{"formula": "Au₆GaMg₅", "sg": "C2/m", "case": "point defect Ga_Mg⁰ (next to 8 Au, 2 Ga and 4 Mg), 24-site supercell", "xc": "MGGAC", "remark": "doubtful", "average DOS within approximately ±0.4 eV of the Fermi level [states/eV per atom]": 0.312}
{"formula": "Cr₃GaN", "sg": "R-3m", "case": "point defect Hg_Ga, sublattice concentration 1/7", "xc": "DFT-HSE06", "average DOS within approximately ±0.4 eV of the Fermi level [states/eV per atom]": 0.591}
{"formula": "ZrF", "sg": "P42/mmc", "xc": "DFT-PBEsol", "average DOS within approximately ±0.4 eV of the Fermi level [states/eV per atom]": 0.754}
{"formula": "P₂Rh₂Sr", "sg": "I4/mmm", "case": "point defect Pᵢ⁰, 25-site supercell", "xc": "optB86b-vdW", "average DOS within approximately ±0.4 eV of the Fermi level [states/eV per atom]": 0.636}